DFT results

formula, system, functional, remark, yttrium segregation energy with respect to the slab center (negative values favor segregation) [eV per Y]
unsupported 6-cation-layer HfO2 (-111) slab cleaved from the monoclinic P21/c phase, "2×1 cell, bare, doped with 2 Y for Hf and 1 O vacancy per 87 Å² cell, dopants in the second cation layer", LDA on r2SCAN+rVV10 geometries, the same calculation in r2SCAN+rVV10 missed its lab check; includes a move of the O vacancy to the surface, -0.304
"slab model of the tetragonal Hf0.5Zr0.5O2 (101) surface (P42/nmc, free-standing, 6 cation layers)", "indexed on a 3.6 × 3.6 × 5.2 Å cell, Hf and Zr in alternate planes, with 2 H2O taken up on each face, doped with 2 Y for Hf and 1 O vacancy per 45 Å² cell, dopants in the outermost cation layer at the face with the higher vacuum level before doping", LDA on r2SCAN+rVV10 geometries, the same calculation in r2SCAN+rVV10 missed its lab check, -0.250